Relaxed structures from a DFT study of a neutral Sn atom on In's site in clean InN(0001)-2×2 with In adatoms

They can include metastable forms and reference structures, such as a clean host or a free molecule. Learned potentials proposed many of the starting structures, and made any amorphous part.

A slab (B3F9H9In62N60Sn), relaxed in r2SCAN+rVV10 with the first 45 atoms held:
144
Lattice="12.2549 0 0 -6.1275 10.6131 0 0 0 30" pbc="T T F"
F 0.753 0.077 6
F 2.754 1.078 6
F 8.748 2.382 6
F 6.88 3.615 6
F 8.882 4.616 6
F 2.62 5.92 6
F 0.753 7.153 6
F 2.754 8.154 6
F -3.507 9.457 6
B 2.042 0 6.457
B 8.17 3.538 6.457
B 2.042 7.075 6.457
H 8.17 0 6.987
H -1.021 1.769 6.987
H 5.106 1.769 6.987
H 2.042 3.538 6.987
H -1.021 5.307 6.987
H 5.106 5.307 6.987
H -4.085 7.075 6.987
H -1.021 8.844 6.987
H 5.106 8.844 6.987
N 2.042 0 7.997
N 8.17 0 7.997
N -1.021 1.769 7.997
N 5.106 1.769 7.997
N 2.042 3.538 7.997
N 8.17 3.538 7.997
N -1.021 5.307 7.997
N 5.106 5.307 7.997
N -4.085 7.075 7.997
N 2.042 7.075 7.997
N -1.021 8.844 7.997
N 5.106 8.844 7.997
In 4.085 0 8.685
In 10.213 0 8.685
In 1.021 1.769 8.685
In 7.149 1.769 8.685
In -2.042 3.538 8.685
In 4.085 3.538 8.685
In 1.021 5.307 8.685
In 7.149 5.307 8.685
In -2.043 7.075 8.685
In 4.085 7.075 8.685
In -5.106 8.844 8.685
In 1.021 8.844 8.685
N 4.094 -0.001 10.848
N 10.211 0.002 10.835
N 1.017 1.777 10.842
N 7.145 1.761 10.847
N -2.035 3.536 10.846
N 4.084 3.539 10.837
N 1.02 5.298 10.846
N 7.144 5.314 10.842
N -2.043 7.078 10.835
N 4.093 7.073 10.846
N 7.147 8.837 10.846
N 1.016 8.852 10.842
In 2.041 0.003 11.53
In 8.168 3.541 11.53
In -1.021 5.306 11.546
In 2.041 7.078 11.529
In 5.107 8.844 11.546
In -1.017 1.769 11.555
In 5.107 1.768 11.553
In 2.04 3.534 11.557
In 5.11 5.307 11.557
In 8.168 7.072 11.555
In -1.017 8.845 11.557
In 2.04 10.61 11.557
N 2.038 0.008 13.699
N -1.014 1.768 13.713
N 5.105 1.771 13.711
N 2.04 3.531 13.716
N 8.165 3.545 13.699
N -1.022 5.309 13.699
N 5.114 5.305 13.716
N 2.038 7.083 13.695
N 8.168 7.069 13.713
N -1.013 8.844 13.716
N 5.105 8.846 13.699
N 2.04 10.606 13.716
In 10.214 -0.001 14.397
In 1.021 1.766 14.435
In 7.153 1.772 14.391
In -2.044 3.54 14.388
In 4.083 3.54 14.4
In 1.021 5.311 14.388
In 7.151 5.306 14.434
In -2.042 7.073 14.396
In 4.082 7.079 14.388
In -5.107 8.847 14.387
In 1.024 8.84 14.435
In -2.047 10.611 14.391
N -2.042 3.541 16.542
N 1.019 5.308 16.543
N -2.041 7.073 16.548
N 4.085 7.079 16.542
N 7.145 8.846 16.542
N 4.086 10.611 16.55
N 1.017 1.768 16.624
N 7.151 1.77 16.557
N 4.083 3.54 16.563
N 7.151 5.31 16.622
N 1.023 8.839 16.624
N -2.045 10.611 16.556
In 5.106 1.768 17.229
In 8.191 0.021 17.255
In 11.193 1.771 17.263
In 8.193 3.517 17.257
In 2.047 3.568 17.255
In -1.02 5.306 17.267
In 5.077 5.318 17.255
In 2.063 7.04 17.265
In -4.066 7.111 17.259
In -1.051 8.836 17.256
In 5.106 8.844 17.267
In -4.078 10.582 17.258
N 8.191 0.024 19.446
N 5.106 1.769 19.369
N 11.186 1.77 19.448
N 8.194 3.515 19.449
N 2.05 3.569 19.446
N -1.02 5.306 19.368
N 5.075 5.317 19.448
N 2.066 7.033 19.449
N -4.062 7.118 19.44
N -1.055 8.836 19.448
N 5.105 8.845 19.368
N -4.077 10.579 19.449
In 1.005 1.767 19.823
In 7.157 5.321 19.82
In 1.027 8.829 19.823
In 7.171 1.769 20.198
In 4.073 3.557 20.194
In -2.055 10.592 20.201
In -2.03 3.547 20.297
In 1.009 5.31 20.299
In -2.045 7.06 20.295
In 4.086 7.09 20.296
In 7.136 8.834 20.299
In 4.094 10.605 20.294
Sn 5.106 1.772 22.116
In -1.018 5.315 22.266
In 5.107 8.853 22.266

A slab (B3F9H9In62N60Sn), relaxed in r2SCAN+rVV10 with the first 45 atoms held:
144
Lattice="12.2549 0 0 -6.1275 10.6131 0 0 0 30" pbc="T T F"
F 0.753 0.077 6
F 2.754 1.078 6
F 8.748 2.382 6
F 6.88 3.615 6
F 8.882 4.616 6
F 2.62 5.92 6
F 0.753 7.153 6
F 2.754 8.154 6
F -3.507 9.457 6
B 2.042 0 6.457
B 8.17 3.538 6.457
B 2.042 7.075 6.457
H 8.17 0 6.987
H -1.021 1.769 6.987
H 5.106 1.769 6.987
H 2.042 3.538 6.987
H -1.021 5.307 6.987
H 5.106 5.307 6.987
H -4.085 7.075 6.987
H -1.021 8.844 6.987
H 5.106 8.844 6.987
N 2.042 0 7.997
N 8.17 0 7.997
N -1.021 1.769 7.997
N 5.106 1.769 7.997
N 2.042 3.538 7.997
N 8.17 3.538 7.997
N -1.021 5.307 7.997
N 5.106 5.307 7.997
N -4.085 7.075 7.997
N 2.042 7.075 7.997
N -1.021 8.844 7.997
N 5.106 8.844 7.997
In 4.085 0 8.685
In 10.213 0 8.685
In 1.021 1.769 8.685
In 7.149 1.769 8.685
In -2.042 3.538 8.685
In 4.085 3.538 8.685
In 1.021 5.307 8.685
In 7.149 5.307 8.685
In -2.043 7.075 8.685
In 4.085 7.075 8.685
In -5.106 8.844 8.685
In 1.021 8.844 8.685
N 10.211 0.002 10.835
N 1.016 1.776 10.842
N 7.148 1.761 10.847
N -2.035 3.536 10.847
N 4.084 3.539 10.836
N 1.019 5.299 10.846
N 7.144 5.315 10.842
N -2.043 7.077 10.836
N 4.092 7.074 10.846
N 7.146 8.836 10.847
N 1.016 8.852 10.843
N -2.035 10.611 10.847
In 2.04 0.004 11.531
In 5.108 1.767 11.546
In 8.168 3.542 11.531
In -1.02 5.307 11.548
In 2.041 7.079 11.531
In 5.106 8.844 11.547
In -1.018 1.769 11.556
In 2.039 3.534 11.554
In 5.111 5.308 11.554
In 8.168 7.072 11.556
In -1.017 8.844 11.557
In 2.04 10.609 11.557
N 2.037 0.01 13.7
N -1.014 1.767 13.715
N 5.107 1.767 13.702
N 2.038 3.531 13.713
N 8.165 3.548 13.7
N -1.02 5.31 13.702
N 5.114 5.307 13.712
N 2.038 7.084 13.699
N 8.168 7.068 13.715
N -1.013 8.843 13.716
N 5.103 8.845 13.702
N 2.04 10.606 13.716
In 4.081 -0.001 14.388
In 1.021 1.769 14.437
In 7.151 1.772 14.388
In -2.043 3.54 14.386
In 4.086 3.537 14.384
In 1.023 5.31 14.391
In 7.148 5.307 14.436
In -2.041 7.074 14.399
In 4.082 7.076 14.391
In -5.108 8.847 14.385
In 1.023 8.842 14.438
In 4.085 10.612 14.4
N 4.082 0 16.549
N 7.149 1.772 16.55
N -2.041 3.542 16.541
N 4.089 3.531 16.538
N 1.026 5.303 16.55
N 4.085 7.07 16.549
N 7.143 8.845 16.54
N 1.019 1.776 16.63
N 7.143 5.312 16.63
N -2.039 7.074 16.554
N 1.022 8.843 16.628
N 4.084 10.61 16.555
In 5.106 1.768 17.237
In 8.192 3.517 17.249
In -4.078 10.582 17.249
In 8.187 0.029 17.26
In 11.192 1.772 17.26
In 2.07 3.568 17.252
In -1.016 5.305 17.266
In 5.065 5.298 17.253
In 2.061 7.044 17.266
In -4.067 7.113 17.257
In -1.055 8.844 17.261
In 5.105 8.84 17.266
N 5.069 1.834 19.366
N 11.191 1.773 19.448
N 8.198 3.531 19.436
N -0.996 5.304 19.367
N 2.062 7.042 19.449
N -4.067 7.115 19.442
N 5.095 8.824 19.367
N -4.093 10.583 19.436
N 8.169 0.051 19.454
N 2.142 3.561 19.455
N 5.035 5.233 19.458
N -1.066 8.868 19.455
In 1.01 1.78 19.806
In 7.141 5.323 19.804
In 1.022 8.841 19.819
In 4.042 0.015 20.227
In 7.156 1.815 20.232
Sn 4.102 3.506 20.342
In -2.032 3.552 20.291
In 1.032 5.307 20.304
In -2.036 7.069 20.287
In 4.078 7.07 20.304
In 7.131 8.839 20.295
In 4.082 10.602 20.288
In 5.204 1.594 22.288
In -1.011 5.314 22.259
In 5.103 8.848 22.259

A slab (B3F9H9In62N60Sn), relaxed in r2SCAN+rVV10 with the first 45 atoms held:
144
Lattice="12.2549 0 0 -6.1275 10.6131 0 0 0 30" pbc="T T F"
F 0.753 0.077 6
F 2.754 1.078 6
F 8.748 2.382 6
F 6.88 3.615 6
F 8.882 4.616 6
F 2.62 5.92 6
F 0.753 7.153 6
F 2.754 8.154 6
F -3.507 9.457 6
B 2.042 0 6.457
B 8.17 3.538 6.457
B 2.042 7.075 6.457
H 8.17 0 6.987
H -1.021 1.769 6.987
H 5.106 1.769 6.987
H 2.042 3.538 6.987
H -1.021 5.307 6.987
H 5.106 5.307 6.987
H -4.085 7.075 6.987
H -1.021 8.844 6.987
H 5.106 8.844 6.987
N 2.042 0 7.997
N 8.17 0 7.997
N -1.021 1.769 7.997
N 5.106 1.769 7.997
N 2.042 3.538 7.997
N 8.17 3.538 7.997
N -1.021 5.307 7.997
N 5.106 5.307 7.997
N -4.085 7.075 7.997
N 2.042 7.075 7.997
N -1.021 8.844 7.997
N 5.106 8.844 7.997
In 4.085 0 8.685
In 10.213 0 8.685
In 1.021 1.769 8.685
In 7.149 1.769 8.685
In -2.042 3.538 8.685
In 4.085 3.538 8.685
In 1.021 5.307 8.685
In 7.149 5.307 8.685
In -2.043 7.075 8.685
In 4.085 7.075 8.685
In -5.106 8.844 8.685
In 1.021 8.844 8.685
N 4.097 0 10.845
N 10.209 -0.001 10.834
N 1.016 1.777 10.84
N 7.146 1.76 10.85
N -2.037 3.538 10.844
N 4.087 3.54 10.835
N 1.018 5.302 10.844
N 7.143 5.313 10.845
N -2.044 7.077 10.838
N 4.093 7.074 10.85
N 7.143 8.834 10.845
N 1.018 8.852 10.845
In 2.042 0.001 11.518
In -1.021 1.77 11.546
In 2.042 3.538 11.546
In 8.169 3.54 11.534
In -1.019 5.304 11.548
In 2.041 7.077 11.534
In 5.106 1.77 11.553
In 5.109 5.307 11.562
In 8.166 7.072 11.556
In -1.017 8.846 11.556
In 5.105 8.845 11.553
In 2.04 10.61 11.562
N 2.041 0.004 13.679
N -1.019 1.769 13.697
N 5.1 1.775 13.712
N 2.042 3.536 13.697
N 8.17 3.542 13.706
N -1.017 5.301 13.702
N 5.111 5.305 13.725
N 2.039 7.078 13.705
N 8.165 7.07 13.717
N -1.013 8.845 13.717
N 5.105 8.853 13.711
N 2.042 10.608 13.726
In 4.073 0.001 14.39
In 10.218 0.013 14.408
In 1.022 1.768 14.396
In 7.144 1.773 14.392
In -2.037 3.532 14.4
In 4.071 3.539 14.408
In 1.024 5.299 14.4
In 7.152 5.302 14.43
In -2.038 7.068 14.384
In 4.084 7.082 14.392
In 1.024 8.839 14.431
In -5.101 8.855 14.39
N 1.021 1.769 16.546
N -2.036 7.064 16.536
N 4.066 0.002 16.551
N 10.223 0.028 16.57
N 7.135 1.769 16.561
N -2.026 3.523 16.558
N 4.057 3.542 16.569
N 1.025 5.286 16.558
N 7.155 5.3 16.625
N 4.091 7.087 16.56
N 1.024 8.835 16.626
N -5.1 8.861 16.55
In 8.189 0.025 17.237
In 5.083 1.772 17.234
In 8.205 3.503 17.246
In 5.075 5.303 17.236
In 2.056 7.027 17.248
In -4.061 7.111 17.228
In -1.063 8.84 17.23
In 5.113 8.866 17.236
In 2.029 0.021 17.281
In -0.99 1.78 17.314
In 2.018 3.516 17.312
In -1.018 5.302 17.265
N 2.02 0.04 19.439
N 8.162 0.026 19.443
N 5.061 1.784 19.376
N -1.016 5.3 19.371
N 5.088 5.326 19.443
N -4.047 7.101 19.415
N -1.061 8.822 19.418
N 5.115 8.893 19.376
N -0.935 1.772 19.471
N 2 3.465 19.467
N 8.196 3.486 19.453
N 2.076 7.027 19.456
In 7.177 5.303 19.799
In 1.01 8.817 19.801
In 10.195 0.063 20.231
In 7.09 1.766 20.157
In 4.041 3.584 20.228
In 4.118 7.125 20.164
In -5.069 8.842 20.172
In -2.059 10.578 20.168
In -2.005 3.519 20.268
In 1.02 5.262 20.269
In -2.034 7.055 20.316
Sn 1.041 1.738 20.468
In 4.813 1.764 22.254
In -0.998 5.278 22.262
In 5.251 9.094 22.251

A slab (B3F9H9In62N60Sn), relaxed in r2SCAN+rVV10 with the first 45 atoms held:
144
Lattice="12.2549 0 0 -6.1275 10.6131 0 0 0 30" pbc="T T F"
F 0.753 0.077 6
F 2.754 1.078 6
F 8.748 2.382 6
F 6.88 3.615 6
F 8.882 4.616 6
F 2.62 5.92 6
F 0.753 7.153 6
F 2.754 8.154 6
F -3.507 9.457 6
B 2.042 0 6.457
B 8.17 3.538 6.457
B 2.042 7.075 6.457
H 8.17 0 6.987
H -1.021 1.769 6.987
H 5.106 1.769 6.987
H 2.042 3.538 6.987
H -1.021 5.307 6.987
H 5.106 5.307 6.987
H -4.085 7.075 6.987
H -1.021 8.844 6.987
H 5.106 8.844 6.987
N 2.042 0 7.997
N 8.17 0 7.997
N -1.021 1.769 7.997
N 5.106 1.769 7.997
N 2.042 3.538 7.997
N 8.17 3.538 7.997
N -1.021 5.307 7.997
N 5.106 5.307 7.997
N -4.085 7.075 7.997
N 2.042 7.075 7.997
N -1.021 8.844 7.997
N 5.106 8.844 7.997
In 4.085 0 8.685
In 10.213 0 8.685
In 1.021 1.769 8.685
In 7.149 1.769 8.685
In -2.042 3.538 8.685
In 4.085 3.538 8.685
In 1.021 5.307 8.685
In 7.149 5.307 8.685
In -2.043 7.075 8.685
In 4.085 7.075 8.685
In -5.106 8.844 8.685
In 1.021 8.844 8.685
N 10.21 0.001 10.836
N 1.017 1.776 10.843
N 7.147 1.761 10.847
N -2.035 3.536 10.847
N 4.083 3.54 10.836
N 1.019 5.297 10.846
N 7.143 5.313 10.844
N -2.043 7.078 10.836
N 4.094 7.073 10.847
N 7.147 8.837 10.846
N 1.016 8.853 10.843
N -2.035 10.61 10.847
In 2.04 0.003 11.531
In 5.107 1.768 11.54
In 8.168 3.541 11.531
In -1.021 5.306 11.548
In 2.041 7.078 11.528
In 5.107 8.844 11.548
In -1.018 1.769 11.554
In 2.04 3.534 11.557
In 5.11 5.307 11.557
In 8.168 7.072 11.554
In -1.017 8.844 11.557
In 2.04 10.609 11.557
N 2.042 0.008 13.703
N -1.013 1.768 13.711
N 5.106 1.771 13.698
N 2.044 3.531 13.72
N 8.164 3.542 13.703
N -1.022 5.309 13.703
N 5.112 5.302 13.72
N 2.038 7.084 13.694
N 8.167 7.068 13.711
N -1.016 8.847 13.72
N 5.105 8.846 13.703
N 2.038 10.61 13.72
In 4.084 0.005 14.378
In 10.215 0.001 14.398
In 1.02 1.766 14.435
In 7.145 1.772 14.378
In -2.043 3.538 14.39
In 4.087 3.534 14.387
In 1.022 5.312 14.39
In 7.151 5.306 14.435
In -2.044 7.074 14.398
In 4.08 7.078 14.39
In -5.105 8.845 14.39
In 1.024 8.84 14.435
N 10.202 0.005 16.55
N 10.201 3.533 16.543
N 1.031 5.301 16.544
N -2.042 7.086 16.55
N 4.085 7.065 16.543
N -5.097 8.851 16.543
N 4.12 0.063 16.563
N 1.022 1.767 16.617
N 7.077 1.769 16.564
N 4.121 3.475 16.569
N 7.148 5.304 16.616
N 1.02 8.843 16.617
In 8.185 0.017 17.272
Sn 5.106 1.768 17.279
In 11.198 1.77 17.275
In 8.187 3.519 17.276
In 2.048 3.561 17.272
In -1.021 5.306 17.267
In 5.082 5.314 17.274
In 2.06 7.045 17.276
In -4.069 7.105 17.271
In -1.046 8.84 17.275
In 5.107 8.844 17.267
In -4.077 10.589 17.276
N 5.107 1.769 19.297
N 8.188 0.031 19.443
N 8.189 3.506 19.448
N 2.06 3.569 19.443
N -1.02 5.306 19.362
N 5.069 5.308 19.446
N -4.066 7.108 19.447
N -1.059 8.844 19.447
N 5.107 8.844 19.362
N -4.066 10.58 19.448
N 11.195 1.769 19.452
N 2.062 7.041 19.453
In 1.016 1.767 19.845
In 7.15 5.309 19.844
In 1.022 8.839 19.845
In 7.169 1.767 20.288
In -2.035 3.545 20.293
In 4.073 3.555 20.284
In 1.013 5.306 20.294
In -2.043 7.065 20.291
In 4.088 7.086 20.293
In 7.14 8.839 20.293
In -2.052 10.595 20.29
In 4.089 10.605 20.292
In 5.108 1.775 22.188
In -1.018 5.314 22.256
In 5.111 8.852 22.256

A slab (B3F9H9In62N60Sn), relaxed in r2SCAN+rVV10 with the first 45 atoms held:
144
Lattice="12.2549 0 0 -6.1275 10.6131 0 0 0 30" pbc="T T F"
F 0.753 0.077 6
F 2.754 1.078 6
F 8.748 2.382 6
F 6.88 3.615 6
F 8.882 4.616 6
F 2.62 5.92 6
F 0.753 7.153 6
F 2.754 8.154 6
F -3.507 9.457 6
B 2.042 0 6.457
B 8.17 3.538 6.457
B 2.042 7.075 6.457
H 8.17 0 6.987
H -1.021 1.769 6.987
H 5.106 1.769 6.987
H 2.042 3.538 6.987
H -1.021 5.307 6.987
H 5.106 5.307 6.987
H -4.085 7.075 6.987
H -1.021 8.844 6.987
H 5.106 8.844 6.987
N 2.042 0 7.997
N 8.17 0 7.997
N -1.021 1.769 7.997
N 5.106 1.769 7.997
N 2.042 3.538 7.997
N 8.17 3.538 7.997
N -1.021 5.307 7.997
N 5.106 5.307 7.997
N -4.085 7.075 7.997
N 2.042 7.075 7.997
N -1.021 8.844 7.997
N 5.106 8.844 7.997
In 4.085 0 8.685
In 10.213 0 8.685
In 1.021 1.769 8.685
In 7.149 1.769 8.685
In -2.042 3.538 8.685
In 4.085 3.538 8.685
In 1.021 5.307 8.685
In 7.149 5.307 8.685
In -2.043 7.075 8.685
In 4.085 7.075 8.685
In -5.106 8.844 8.685
In 1.021 8.844 8.685
N 10.211 0.001 10.835
N 1.016 1.775 10.844
N 7.146 1.76 10.847
N -2.035 3.537 10.848
N 4.086 3.54 10.837
N 1.018 5.3 10.848
N 7.143 5.315 10.843
N -2.044 7.077 10.836
N 4.093 7.073 10.848
N 7.147 8.835 10.846
N 1.017 8.852 10.843
N -2.034 10.612 10.847
In 2.041 0.001 11.527
In 5.108 1.768 11.549
In 2.04 3.535 11.545
In 8.167 3.541 11.529
In -1.022 5.307 11.549
In 2.041 7.08 11.531
In 5.107 8.845 11.548
In -1.02 1.769 11.554
In 5.111 5.308 11.557
In 8.167 7.072 11.557
In -1.017 8.844 11.556
In 2.04 10.61 11.557
N 2.038 0.007 13.698
N -1.014 1.768 13.715
N 5.104 1.773 13.709
N 2.041 3.532 13.708
N 8.166 3.547 13.696
N -1.019 5.309 13.709
N 5.113 5.304 13.72
N 2.037 7.082 13.703
N 8.167 7.069 13.716
N -1.013 8.844 13.713
N 5.106 8.847 13.702
N 2.04 10.606 13.716
In 1.023 1.766 14.406
In 7.152 1.773 14.391
In 4.083 3.538 14.383
In 10.207 3.538 14.391
In 1.024 5.307 14.373
In 7.153 5.304 14.438
In -2.043 7.078 14.399
In 4.084 7.079 14.391
In -5.106 8.846 14.394
In 1.022 8.844 14.439
In -2.045 10.612 14.391
In 4.085 10.612 14.402
N 4.082 0.001 16.544
N 7.139 1.775 16.545
N -2.043 3.537 16.544
N 4.085 7.078 16.542
N -5.103 8.858 16.549
N 10.222 0.009 16.555
N 1.054 1.825 16.618
N 4.016 3.54 16.565
N 1.057 5.248 16.559
N 7.138 5.303 16.625
N -2.034 7.07 16.551
N 1.024 8.834 16.625
In 8.187 0.032 17.269
In 5.107 1.756 17.274
In 11.195 1.778 17.281
In 8.185 3.509 17.274
Sn 2.052 3.557 17.253
In -1.033 5.3 17.275
In 5.07 5.321 17.277
In -4.068 7.107 17.269
In 2.071 7.051 17.279
In -1.054 8.845 17.272
In 5.108 8.847 17.276
In -4.059 10.583 17.283
N 2.054 3.56 19.337
N 8.183 0.037 19.45
N 5.102 1.771 19.364
N -1.018 5.304 19.364
N 5.061 5.305 19.448
N 5.106 8.842 19.37
N 11.2 1.768 19.454
N 8.189 3.506 19.453
N 2.062 7.034 19.45
N -4.061 7.106 19.451
N -1.057 8.847 19.452
N -4.068 10.583 19.455
In 7.144 5.307 19.831
In 1.025 8.84 19.829
In 1.013 1.754 19.877
In 4.085 0.001 20.293
In 7.135 1.774 20.282
In -2.042 3.537 20.292
In 4.078 3.535 20.288
In 1.021 5.298 20.295
In -2.03 7.067 20.278
In 4.087 7.08 20.304
In 7.143 8.837 20.298
In 4.081 10.604 20.295
In 5.091 1.77 22.249
In -1.021 5.293 22.251
In 5.113 8.858 22.258

A slab (B3F9H9In62N60Sn), relaxed in r2SCAN+rVV10 with the first 45 atoms held:
144
Lattice="12.2549 0 0 -6.1275 10.6131 0 0 0 30" pbc="T T F"
F 0.753 0.077 6
F 2.754 1.078 6
F 8.748 2.382 6
F 6.88 3.615 6
F 8.882 4.616 6
F 2.62 5.92 6
F 0.753 7.153 6
F 2.754 8.154 6
F -3.507 9.457 6
B 2.042 0 6.457
B 8.17 3.538 6.457
B 2.042 7.075 6.457
H 8.17 0 6.987
H -1.021 1.769 6.987
H 5.106 1.769 6.987
H 2.042 3.538 6.987
H -1.021 5.307 6.987
H 5.106 5.307 6.987
H -4.085 7.075 6.987
H -1.021 8.844 6.987
H 5.106 8.844 6.987
N 2.042 0 7.997
N 8.17 0 7.997
N -1.021 1.769 7.997
N 5.106 1.769 7.997
N 2.042 3.538 7.997
N 8.17 3.538 7.997
N -1.021 5.307 7.997
N 5.106 5.307 7.997
N -4.085 7.075 7.997
N 2.042 7.075 7.997
N -1.021 8.844 7.997
N 5.106 8.844 7.997
In 4.085 0 8.685
In 10.213 0 8.685
In 1.021 1.769 8.685
In 7.149 1.769 8.685
In -2.042 3.538 8.685
In 4.085 3.538 8.685
In 1.021 5.307 8.685
In 7.149 5.307 8.685
In -2.043 7.075 8.685
In 4.085 7.075 8.685
In -5.106 8.844 8.685
In 1.021 8.844 8.685
N 10.211 0.002 10.835
N 1.019 1.78 10.847
N -2.035 3.536 10.844
N 4.084 3.539 10.837
N 7.14 5.314 10.847
N -2.044 7.077 10.835
N 7.147 8.836 10.844
N 1.016 8.851 10.84
N 4.095 0.002 10.851
N 7.142 1.761 10.851
N 1.021 5.295 10.851
N 4.095 7.07 10.851
In 2.039 0.001 11.532
In 5.106 1.77 11.539
In 2.042 3.534 11.545
In 8.171 3.54 11.531
In -1.023 5.305 11.549
In 5.109 5.305 11.545
In 2.039 7.081 11.531
In 5.108 8.845 11.549
In -1.019 1.77 11.557
In 8.168 7.074 11.557
In -1.016 8.843 11.557
In 2.041 10.608 11.557
N 2.038 0.007 13.694
N 8.159 0.001 13.712
N -1.002 1.772 13.712
N 5.07 1.832 13.725
N 2.112 3.531 13.734
N 8.167 3.546 13.694
N 5.078 5.244 13.734
N -1.011 5.305 13.701
N 2.038 7.085 13.693
N 8.159 7.061 13.712
N 5.104 8.836 13.701
N -1.015 8.855 13.712
In 10.213 0 14.407
In 7.164 1.779 14.409
In -2.041 3.538 14.405
Sn 4.085 3.538 14.409
In 1.021 5.325 14.407
In -2.042 7.075 14.407
In 4.07 7.085 14.408
In -5.106 8.844 14.405
In 1.021 8.845 14.449
In -2.058 10.605 14.409
In 1.022 1.751 14.454
In 7.165 5.298 14.454
N 4.082 0.002 16.549
N 7.148 1.772 16.549
N 4.086 3.536 16.481
N 1.026 5.307 16.547
N 4.082 7.072 16.547
N 10.213 0 16.551
N 1.025 1.767 16.62
N -2.043 3.536 16.55
N 7.147 5.301 16.62
N -2.043 7.074 16.551
N -5.105 8.843 16.551
N 1.021 8.843 16.622
In 8.188 0.027 17.281
In 5.115 1.753 17.283
In 11.2 1.768 17.284
In 8.191 3.508 17.29
In 2.045 3.565 17.279
In -1.022 5.306 17.281
In 5.08 5.319 17.28
In 2.058 7.049 17.289
In -4.068 7.104 17.282
In -1.054 8.842 17.282
In 5.107 8.845 17.281
In -4.07 10.58 17.29
N 5.101 1.779 19.366
N 2.069 3.57 19.44
N -1.019 5.306 19.372
N 5.064 5.3 19.444
N 5.106 8.842 19.373
N 8.186 0.034 19.453
N 11.199 1.768 19.46
N 8.19 3.506 19.462
N 2.061 7.044 19.461
N -4.067 7.104 19.456
N -1.06 8.847 19.458
N -4.068 10.58 19.462
In 1.023 1.77 19.854
In 7.146 5.305 19.855
In 1.02 8.845 19.853
In 4.086 0.007 20.298
In 7.144 1.769 20.3
In -2.037 3.542 20.302
In 4.083 3.537 20.312
In 1.019 5.303 20.303
In -2.04 7.07 20.298
In 4.088 7.078 20.3
In 7.144 8.839 20.305
In 4.085 10.606 20.298
In 5.111 1.772 22.25
In -1.017 5.311 22.257
In 5.109 8.848 22.257

A slab (B3F9H9In62N60Sn), relaxed in r2SCAN+rVV10 with the first 45 atoms held:
144
Lattice="12.2549 0 0 -6.1275 10.6131 0 0 0 30" pbc="T T F"
F 0.753 0.077 6
F 2.754 1.078 6
F 8.748 2.382 6
F 6.88 3.615 6
F 8.882 4.616 6
F 2.62 5.92 6
F 0.753 7.153 6
F 2.754 8.154 6
F -3.507 9.457 6
B 2.042 0 6.457
B 8.17 3.538 6.457
B 2.042 7.075 6.457
H 8.17 0 6.987
H -1.021 1.769 6.987
H 5.106 1.769 6.987
H 2.042 3.538 6.987
H -1.021 5.307 6.987
H 5.106 5.307 6.987
H -4.085 7.075 6.987
H -1.021 8.844 6.987
H 5.106 8.844 6.987
N 2.042 0 7.997
N 8.17 0 7.997
N -1.021 1.769 7.997
N 5.106 1.769 7.997
N 2.042 3.538 7.997
N 8.17 3.538 7.997
N -1.021 5.307 7.997
N 5.106 5.307 7.997
N -4.085 7.075 7.997
N 2.042 7.075 7.997
N -1.021 8.844 7.997
N 5.106 8.844 7.997
In 4.085 0 8.685
In 10.213 0 8.685
In 1.021 1.769 8.685
In 7.149 1.769 8.685
In -2.042 3.538 8.685
In 4.085 3.538 8.685
In 1.021 5.307 8.685
In 7.149 5.307 8.685
In -2.043 7.075 8.685
In 4.085 7.075 8.685
In -5.106 8.844 8.685
In 1.021 8.844 8.685
N 10.213 0.004 10.839
N 1.016 1.776 10.844
N 7.145 1.76 10.844
N 4.081 3.539 10.839
N 1.02 5.295 10.85
N 7.144 5.314 10.842
N -2.043 7.076 10.834
N 4.093 7.074 10.844
N 7.148 8.839 10.85
N 1.016 8.852 10.842
N -2.033 3.533 10.85
N -2.038 10.611 10.851
In 2.04 0.003 11.517
In -1.018 1.769 11.544
In 2.04 3.534 11.544
In 8.166 3.54 11.532
In 2.042 7.08 11.532
In 5.109 1.768 11.551
In -1.022 5.308 11.551
In 5.111 5.309 11.558
In 8.169 7.07 11.558
In -1.017 8.843 11.558
In 5.105 8.841 11.551
In 2.038 10.61 11.558
N 2.005 0.066 13.715
N -0.946 1.768 13.731
N 5.106 1.772 13.701
N 2.007 3.473 13.731
N 8.177 3.542 13.696
N -1.022 5.309 13.701
N 5.105 5.299 13.712
N 2.037 7.073 13.696
N 8.166 7.08 13.713
N 5.106 8.847 13.701
N -1.022 8.851 13.712
N 2.051 10.611 13.712
In 4.095 0.007 14.411
Sn 1.023 1.767 14.428
In 7.153 1.772 14.406
In 4.098 3.532 14.42
In -2.046 3.553 14.411
In 1.011 5.318 14.411
In 7.15 5.304 14.445
In -2.044 7.078 14.414
In 4.081 7.074 14.406
In 1.023 8.842 14.445
In 7.139 8.839 14.411
In 4.084 10.6 14.419
N 1.021 1.767 16.518
N 4.08 0.002 16.551
N 10.216 0.002 16.558
N 7.149 1.77 16.551
N -2.04 3.535 16.551
N 4.081 3.535 16.558
N 1.021 5.303 16.551
N 7.148 5.305 16.618
N -2.043 7.076 16.557
N 4.083 7.075 16.551
N -5.107 8.849 16.552
N 1.021 8.843 16.618
In 8.183 0.028 17.283
In 5.111 1.768 17.288
In 11.195 1.77 17.284
In 8.185 3.509 17.286
In 2.06 3.571 17.282
In -1.023 5.309 17.287
In 5.074 5.309 17.285
In 2.059 7.048 17.286
In -4.07 7.102 17.283
In -1.053 8.845 17.284
In 5.105 8.84 17.287
In -4.066 10.579 17.285
N 5.108 1.769 19.377
N 11.209 1.769 19.449
N 2.054 3.558 19.444
N -1.021 5.308 19.377
N 5.106 8.843 19.377
N -4.072 10.591 19.449
N 8.189 0.032 19.457
N 8.191 3.504 19.461
N 5.068 5.307 19.46
N 2.061 7.041 19.461
N -4.068 7.108 19.456
N -1.06 8.846 19.46
In 1.021 1.767 19.901
In 7.148 5.305 19.856
In 1.021 8.843 19.855
In 4.086 0.005 20.302
In 7.143 1.766 20.303
In -2.037 3.541 20.301
In 4.083 3.533 20.301
In 1.018 5.301 20.305
In -2.043 7.07 20.299
In 4.088 7.082 20.3
In 7.146 8.845 20.304
In 4.087 10.61 20.301
In 5.102 1.777 22.257
In -1.017 5.311 22.257
In 5.112 8.854 22.258
